initially clean asymmetric-dimer Si(100)-p(2×2) with Br added to a coverage of 3.4 × 10¹⁴ atoms/cm², recoil ejection of SiBr from the surface, recoil: 17.28 eV to whole SiBr, direction: outward normal, Si-Si bonds to surface: 3, depth of group's Si below highest atom: 2.08 Å, cell: 1.18 nm², temperature: 0 K, one trajectory by r²SCAN molecular dynamics => normal translational energy of SiBr at t = 9.41 fs 16.33 eV, normal translational energy of SiBr at t = 19.28 fs 14.23 eV, normal translational energy of SiBr at t = 29.45 fs 12.11 eV, normal translational energy of SiBr at t = 40.01 fs 10.95 eV, normal translational energy of SiBr at t = 52.92 fs 9.91 eV, normal translational energy of SiBr at t = 64.63 fs 9.10 eV